Computed values

Task: estimate the r2SCAN+SOC result for LuPd₂Sn (space group Fm3̄m).
Answer: DOS near EF (about ±0.2 eV) 0.411 states/eV per atom and Fermi-surface average of vF 6.039 10⁵ m/s

Q: What does DFT-LDA give for Ba4C3F (space group Pm-3m)?
A: The DOS near EF (about ±0.2 eV) is 1.338 states/eV per atom.

Q: What does GGA-PBEsol give for PtNi₅ (space group Cmmm) (with the lattice vectors of CoNi₅)?
A: The DOS near EF (about ±0.2 eV) is 1.509 states/eV per atom, the spin polarization near the Fermi level is -66.68 % and the maximum local spin moment is 0.648 μ_B.

Q: What does HISS give for HfTiGa2 (space group P4/mmm)?
A: The DOS near EF (about ±0.2 eV) is 0.423 states/eV per atom and the Fermi-surface average of vF is 6.115 10⁵ m/s.

Q: What does HSE give for HfRuIrIn (space group F4̄3m)?
A: The DOS near EF (about ±0.2 eV) is 0.057 states/eV per atom.

Q: What does vdW-DF give for VRuNi (space group P6̄m2)?
A: The DOS near EF (about ±0.2 eV) is 1.148 states/eV per atom and the Fermi-surface average of vF is 2.587 10⁵ m/s.

Task: estimate the GGA-PBEsol result for Pt₃Pd₅ (space group R3̄m).
Answer: DOS near EF (about ±0.2 eV) 2.005 states/eV per atom, isotropic shear modulus μ (Hill approximation) 67.27 GPa, VRH Young's modulus 184.4 GPa, c11 347.8 GPa, c12 194.2 GPa and c13 175.4 GPa

Task: estimate the r²SCAN result for HgSnBiP (space group I2₁2₁2₁) (with the lattice vectors of HgSnBiAs) (remark: doubtful: the average over energy may be far from the value at the Fermi level itself, and can even change the other way).
Answer: DOS near EF (about ±0.2 eV) 0.137 states/eV per atom

Task: estimate the r2SCAN+SOC result for Ti₆HfAl (space group P6̄m2) (+0.5% equibiaxial strain in (0001)).
Answer: DOS near EF (about ±0.2 eV) 0.822 states/eV per atom, energy difference ΔE with respect to the unstrained lattice 0.652 meV/atom and average in-plane stress (tensile positive) 1.123 GPa

Q: What does DFT-LDA give for Zr₃SnH (space group Pm3̄m)?
A: The DOS near EF (about ±0.2 eV) is 1.101 states/eV per atom.

Task: estimate the r2SCAN+SOC result for PdTe₅ (space group P2/m).
Answer: DOS near EF (about ±0.2 eV) 0.381 states/eV per atom

Task: estimate the r2SCAN+rVV10 result for HfSeTe (space group P3m1) (at 3 GPa).
Answer: DOS near EF (about ±0.2 eV) 0.143 states/eV per atom

Task: estimate the SOGGA result for C40 VSi₂ (+0.75% [112̄0]/[11̄00] shear strain).
Answer: DOS near EF (about ±0.2 eV) 0.588 states/eV per atom, energy difference ΔE with respect to the unstrained lattice 0.381 meV/atom and shear stress τ 1.317 GPa

Task: estimate the r²SCAN result for Mo2TaNbC4 (space group Pmmm).
Answer: DOS near EF (about ±0.2 eV) 0.468 states/eV per atom

Task: estimate the PBEsol+SOC result for ScRhCu₂ (space group P4/mmm).
Answer: DOS near EF (about ±0.2 eV) 0.186 states/eV per atom

Task: estimate the optB86b-vdW result for Y4NiCu3 (space group P4/mmm).
Answer: DOS near EF (about ±0.2 eV) 0.700 states/eV per atom

Task: estimate the HSE result for La₂PdPt (space group Amm2).
Answer: DOS near EF (about ±0.2 eV) 0.635 states/eV per atom and Fermi-surface average of vF 5.636 10⁵ m/s

Task: estimate the HSE result for YHfIr2 (space group P4/mmm).
Answer: DOS near EF (about ±0.2 eV) 0.329 states/eV per atom and Fermi-surface average of vF 6.056 10⁵ m/s

Q: What does HSE give for rutile-type RuO₂ (+1.12% [100]/[001] shear strain)?
A: The DOS near EF (about ±0.2 eV) is 0.193 states/eV per atom.

Task: estimate the SOGGA11 result for Hf₂IrNi₃ (space group R3̄m).
Answer: DOS near EF (about ±0.2 eV) 0.833 states/eV per atom

Q: What does r²SCAN give for Sc₂Hf₂BiSb (space group I4mm)?
A: The DOS near EF (about ±0.2 eV) is 0.883 states/eV per atom.

Q: What does optB86b-vdW give for LaAg₂HgSi (space group I4mm)?
A: The DOS near EF (about ±0.2 eV) is 0.455 states/eV per atom.

Task: estimate the GGA-PBEsol result for IrPt2Cu (space group Pmmm).
Answer: DOS near EF (about ±0.2 eV) 1.109 states/eV per atom, Fermi-surface average of vF 2.848 10⁵ m/s, isotropic shear modulus μ (Hill approximation) 97.22 GPa, VRH Young's modulus 261.2 GPa, Poisson's ratio from the Hill-averaged bulk and shear moduli 0.344 and longitudinal wave velocity of the polycrystalline aggregate 4.610 km/s

Q: What does GGA-PBEsol give for TiSi2-type TiGe₂ (-2% equibiaxial strain in (100))?
A: The DOS near EF (about ±0.2 eV) is 0.332 states/eV per atom, the energy difference ΔE with respect to the unstrained lattice is 12.61 meV/atom and the average in-plane stress (tensile positive) is -6.898 GPa.